compound & space group & case & theory & remark & electron affinity [eV] \\
\hline
Cu2MgSSe3Si(010) surface & Cm, No. 8 & 11.9 Å slab & PBEsol & - & 3.97 \\
LuO4Y(010) surface & Cm, No. 8 & 7.3 Å slab & HSE06 & - & 1.23 \\
B3N2P & I-4m2 & (100) surface, 6.9 Å film & r²SCAN & - & 4.40 \\
AlCuSeTe(010) surface & Cc, No. 9 & 8.2 Å slab & PBEsol & - & 4.18 \\
Ba3In2O4S2(101) surface & I4/mmm, No. 139 & 4.2 Å slab & HISS & - & 3.25 \\
HITeZr & - & atomically thin sheet & r²SCAN & doubtful & 2.76 \\
HfLi2Na2O4(001) surface & C2/m, No. 12 & 6.1 Å slab & vdW-DF2 & - & 1.39 \\
Al2Ga3InP6(100) surface & C2, No. 5 & 11.7 Å slab & r²SCAN & - & 4.24 \\
BeCd2MgTe4(010) surface & Cm, No. 8 & 4.4 Å slab & PBEsol & - & 3.17 \\
silver thiogallate (AgGaS2) & Pmn21, No. 31 & (100) facet, 5.8 Å slab & r²SCAN & - & 4.06 \\
LiSrBi & P4/nmm & (100) surface, 12.0 Å film & HSE06 & - & 2.97 \\
Ca2AuBi & Fm-3m & (110) surface, 5.3 Å film & HSE12 & - & 2.77 \\
ordered PbSe0.5Te0.5(110) surface & I41/amd, No. 141 & 8.9 Å slab & LDA & - & 4.08 \\
zinc tungstate (ZnWO4) & P21/c, No. 14 & (010) facet, 4.7 Å slab & HISS & - & 3.64 \\
LiS2Y(100) surface & I41/amd, No. 141 & 10.8 Å slab & HISS & - & 2.81 \\
NaCrF6 & Fm-3m & (001) surface, 8.1 Å film & r2SCAN-L & - & 7.45 \\
BaCa3Ge2 & Pmc21 & (110) surface, 8.6 Å film & HSE12+SOC & - & 1.98 \\
SSe5Sn6(010) surface & C2/m, No. 12 & 12.6 Å slab & HISS & - & 3.73 \\
BaCrO4 & I41/amd & (110) surface, 11.1 Å film & r²SCAN & - & 4.51 \\
YCuSTe & P21/c & (100) surface, 12.4 Å film & HSE06 & - & 3.58 \\
InSeO3F & P-1 & (001) surface, 6.5 Å film & HSE06 & - & 3.03 \\
NdCrO4 & I41/amd & (110) surface, 5.1 Å film & HSE06 & doubtful & 4.10 \\
HgSe2Te & C2/m, No. 12 & atomically thin sheet, 2 layers thick & rVV10 & - & 4.43 \\
Ba2Li3N4Nb(001) surface & C2/c, No. 15 & 14.3 Å slab & r2SCAN+SOC & - & 1.06 \\